Formula & Symmetry & Functional & Bulk modulus [GPa] \\
\hline
PrPd3Be2 & C2/m & r2SCAN & 119 \\
ordered CsSbTe0.5Se1.5 & P-1, No. 2 & r2SCAN+rVV10 & 17 \\
Er3Zr3RuPd2 & P-62m, No. 189 & r2SCAN & 100 \\
BaCu2P4 & Fddd, No. 70 & r2SCAN & 81 \\
PbGaF7 & C2/m, No. 12 & r2SCAN+rVV10 & 66 \\
Sr4Pt & Cmce, No. 64 & r2SCAN+rVV10 & 17 \\
Li7Zn8N8 & F-43m, No. 216 & r2SCAN & 129 \\
Li3OF & Pm-3m, No. 221 & r2SCAN & 74 \\
Mg2Ir3Si & P6_3/mmc, No. 194 & r2SCAN & 192 \\
RbHfTi2N4 & P2_1/m, No. 11 & r2SCAN & 166 \\
Ni3P2 & I4/mmm, No. 139 & r2SCAN & 166 \\
Li2CrO4 (dilithium chromate) & R-3, No. 148 & r2SCAN & 50 \\
D0a NbPt3 & - & r2SCAN+rVV10 & 282 \\
Pr2NiO4 & I4/mmm & r2SCAN & 169 \\
Y2C2Te & Cmcm, No. 63 & r2SCAN+rVV10 & 84 \\
Mo31Rh5Al4 & P4/mmm, No. 123 & r2SCAN & 258 \\